Computed values

Within r2SCAN+rVV10, K2CeErSe4 [P2/m] is found to have a mean electron mass of 1.70 electron masses.
Np3CmO8 [R-3m] was studied in r2SCAN shifted to the HSE06 gap, where its calculated onset above band gap equals 0.06 eV, its onset of direct absorption at 10 per μm equals 1.72 eV, its direct absorption at 589 nm equals 30 per μm and its efficiency of an ideal solar cell 0.5 μm thick by direct absorption equals 27.8 %.